Computed values

With DFT-r2SCAN, we obtain for CeBeH5 (space group Imm2) a colour CIELAB (L*) of 54, a colour CIELAB (a*) of 1, a colour CIELAB (b*) of -2 and a colour CIELAB (C*) of 3. Calculations on Ir<sub>9</sub>Nb<sub>2</sub>Rh (space group P4/mmm) with DFT-r2SCAN yield a colour CIELAB (L*) of 85, a colour CIELAB (a*) of -1, a colour CIELAB (b*) of 1 and a colour CIELAB (C*) of 2. With DFT-r2SCAN, we obtain for Bi<sub>2</sub>Ir<sub>2</sub>Zr<sub>5</sub> (space group Cmce) a colour CIELAB (L*) of 74, a colour CIELAB (a*) of 2, a colour CIELAB (b*) of 1 and a colour CIELAB (C*) of 2. With DFT-r2SCAN, we obtain for Hf3C2O (space group C2/m) a colour CIELAB (L*) of 74, a colour CIELAB (a*) of 6, a colour CIELAB (b*) of 27 and a colour CIELAB (C*) of 28. Calculations on In<sub>2</sub>NiYb (space group Cmcm) with DFT-r2SCAN yield a colour CIELAB (L*) of 78, a colour CIELAB (a*) of -3, a colour CIELAB (b*) of 1 and a colour CIELAB (C*) of 3. With DFT-r2SCAN, we obtain for CCo<sub>2</sub>RuY (space group P4/mmm) a colour CIELAB (L*) of 75, a colour CIELAB (a*) of 3, a colour CIELAB (b*) of 2 and a colour CIELAB (C*) of 4. Calculations on alpha-Th with DFT-r2SCAN yield a colour CIELAB (L*) of 89, a colour CIELAB (a*) of -1, a colour CIELAB (b*) of -4 and a colour CIELAB (C*) of 5. Calculations on In<sub>4</sub>Sr (space group I4/mmm) with DFT-r2SCAN yield a colour CIELAB (L*) of 82, a colour CIELAB (a*) of 0.00, a colour CIELAB (b*) of -6 and a colour CIELAB (C*) of 6.